DFT results

Calculations on Ag5AuIn2 [C222] with DFT-PBE yield an electronic DOS in a window of about ±0.4 eV centered on the Fermi energy of 0.282 states/eV per atom.
Calculations on the point defect Cu_{Al} in Al3Ir [#194] (substitution level 1/36) with revPBE yield an electronic DOS in a window of about ±0.4 eV centered on the Fermi energy of 0.301 states/eV per atom.
With DFT-PBE, we obtain for the point defect H_{i}⁰ in PbCdTe2 [#166] (supercell of 28 atoms) an electronic DOS in a window of about ±0.4 eV centered on the Fermi energy of 0.142 states/eV per atom.
Calculations on the point defect Sn_{Mo} in VMoN2 [#187] (substitution level 1/8) with r2SCAN+SOC (remark: doubtful: the average over energy may be far from the value at the Fermi level itself, and can even change the other way) yield an electronic DOS in a window of about ±0.4 eV centered on the Fermi energy of 0.477 states/eV per atom.
Calculations on MoRu2Co [#123] with DFT-PBEsol yield an electronic DOS in a window of about ±0.4 eV centered on the Fermi energy of 0.862 states/eV per atom.
With DFT-PBE, we obtain for the point defect V_{Ta}⁰ in TiTaAgAl3 [#38] (supercell of 36 atoms) an electronic DOS in a window of about ±0.4 eV centered on the Fermi energy of 0.525 states/eV per atom.
Calculations on TaWTe4 [#187] with WC yield an electronic DOS in a window of about ±0.4 eV centered on the Fermi energy of 0.449 states/eV per atom.
Calculations on a neutral Ni-on-Co antisite in Ru2CoNiAl4 [R-3m] (32-atom cell) with DFT-PBE (remark: doubtful) yield an electronic DOS in a window of about ±0.4 eV centered on the Fermi energy of 0.236 states/eV per atom.
Calculations on the point defect Zr_{Ti} in HfTiC [#65] (substitution level 1/8) with DFT-r2SCAN yield an electronic DOS in a window of about ±0.4 eV centered on the Fermi energy of 0.551 states/eV per atom.
Calculations on NiAs-type VP [P63/mmc] with DFT-PBEsol yield an electronic DOS in a window of about ±0.4 eV centered on the Fermi energy of 0.619 states/eV per atom.
With DFT-r2SCAN, we obtain for PbGeCSi [R3m] an electronic DOS in a window of about ±0.4 eV centered on the Fermi energy of 0.066 states/eV per atom.
With DFT-PBE, we obtain for a neutral N vacancy in rock-salt ZrN [Fm-3m] (32-atom cell) an electronic DOS in a window of about ±0.4 eV centered on the Fermi energy of 0.362 states/eV per atom.
Calculations on Mg substituting for Ca in CaGaN [P4/nmm] (1 in 8) with DFT-PBE (remark: doubtful) yield an electronic DOS in a window of about ±0.4 eV centered on the Fermi energy of 0.162 states/eV per atom.
With LAK, we obtain for a neutral H interstitial in Ta3TiSi8 [C222] (24-atom cell) an electronic DOS in a window of about ±0.4 eV centered on the Fermi energy of 0.264 states/eV per atom.
With r2SCAN+rVV10, we obtain for hP12-tungsten diboride [#194] an electronic DOS in a window of about ±0.4 eV centered on the Fermi energy of 0.258 states/eV per atom.
Calculations on Cl substituting for C (site 3 of 3) in Hf6C5 [C2/m] (20% Cl) with DFT-r2SCAN yield an electronic DOS in a window of about ±0.4 eV centered on the Fermi energy of 0.297 states/eV per atom.
With GFN1-xTB (tight binding), we obtain for the point defect B_{Si} (site 1 of 3) in Si3C [#44] (3.33% B-doped) an electronic DOS in a window of about ±0.4 eV centered on the Fermi energy of 0.137 states/eV per atom.
With DFT (LDA), we obtain for the point defect Si_{Ti}⁰ in TiTaSi4 [#38] (supercell of 30 atoms) an electronic DOS in a window of about ±0.4 eV centered on the Fermi energy of 0.368 states/eV per atom.
With DFT-PBEsol, we obtain for Zn substituting for Al (3-fold site) in Ga2AlN2P [P3m1] (1 in 6) an electronic DOS in a window of about ±0.4 eV centered on the Fermi energy of 0.062 states/eV per atom.
With DFT-PBEsol, we obtain for a sheet of SnPtSe4 (remark: doubtful: the average over energy may be far from the value at the Fermi level itself, and can even change the other way) an electronic DOS in a window of about ±0.4 eV centered on the Fermi energy of 0.043 states/eV per atom.
With DFT-r2SCAN, we obtain for the point defect V_{Nb}⁰ in NbW3 [#123] (supercell of 32 atoms) an electronic DOS in a window of about ±0.4 eV centered on the Fermi energy of 0.533 states/eV per atom.
With DFT-r2SCAN, we obtain for a neutral Ge vacancy in Pt3PdGeSi3 [Pm] (32-atom cell) an electronic DOS in a window of about ±0.4 eV centered on the Fermi energy of 0.226 states/eV per atom.
With DFT-r2SCAN, we obtain for SrCa4La3 [#229] an electronic DOS in a window of about ±0.4 eV centered on the Fermi energy of 1.398 states/eV per atom, a G_H of 12.79 GPa, a Young's modulus (Voigt–Reuss–Hill average) of 31.89 GPa, a maximum zone-centre phonon frequency ω_max of the modelled cell of 156.4 1/cm and a mixing energy relative to SrCa and CaLa in the Pm-3m structure of 23.73 meV atom⁻¹.
Calculations on Au3In2GaSb2 [#25] with DFT-r2SCAN yield an electronic DOS in a window of about ±0.4 eV centered on the Fermi energy of 0.376 states/eV per atom.
Calculations on the point defect Sb_{Sn} in SnSi2Ge3 [#156] (substitution level 1/4) with DFT-PBE yield an electronic DOS in a window of about ±0.4 eV centered on the Fermi energy of 0.157 states/eV per atom.
Calculations on Cu4BiAs2PS4 [#6] with DFT-PBEsol yield an electronic DOS in a window of about ±0.4 eV centered on the Fermi energy of 0.141 states/eV per atom and a mixing energy relative to Cu4BiAs3S4 and Cu4BiP3S4 in the Pm structure of 1.848 meV atom⁻¹.
Calculations on the point defect W_{Nb} in TiNbCN [#123] (substitution level 1/8) with DFT-PBEsol yield an electronic DOS in a window of about ±0.4 eV centered on the Fermi energy of 0.389 states/eV per atom.
Calculations on dihafnium sulfide [#194] (at a (0001) biaxial strain of -0.8%) with DFT-PBEsol yield an electronic DOS in a window of about ±0.4 eV centered on the Fermi energy of 0.438 states/eV per atom.
Calculations on In2NAs [#160] with DFT-PBEsol yield an electronic DOS in a window of about ±0.4 eV centered on the Fermi energy of 0.186 states/eV per atom.
Calculations on RhPtCo3Al10 [Pm] with DFT-PBE yield an electronic DOS in a window of about ±0.4 eV centered on the Fermi energy of 0.420 states/eV per atom.
Calculations on MoFeB [P-62m] with DFT-PBEsol yield an electronic DOS in a window of about ±0.4 eV centered on the Fermi energy of 0.637 states/eV per atom, a spin polarisation of the electronic states near the Fermi level of 10.39 % and a max. atomic spin moment m_s of 1.124 μB.
With DFT-PBE, we obtain for the point defect Br_{S} in Ti2SeS [#25] (+1.2% biaxial strain in the (010) plane ({11-20} of the parent hexagonal lattice), 1 in 8 substituted) an electronic DOS in a window of about ±0.4 eV centered on the Fermi energy of 0.351 states/eV per atom.